Simulation summary

| formula | symmetry | method | result |
|---|---|---|---|
| Y8PtP3Se4 | R-3m | r2SCAN meta-GGA | V_zz(P) 0.42 ×10²¹ V/m²; phosphorus electric field gradient (EFG) asymmetry parameter 0.46 |
| LaPd2Pt3 | P6/mmm, no. 191 | r2SCAN meta-GGA | V/N 18.5 A^3/atom |